formula; case; theory; remark; Ea,rev (from separately adsorbed products) [eV]; change in apparent activation energy relative to the clean surface, both measured from the gas phase [eV]
the reaction HCOOH* → HCOO* + H* on Mo(321) precovered with 7.2 Cl per nm²; 1.11 nm² cell; optB88-vdW//rev-vdW-DF2; the same calculation in rev-vdW-DF2 missed its lab check on clean surfaces' barriers; 1.12; 0.37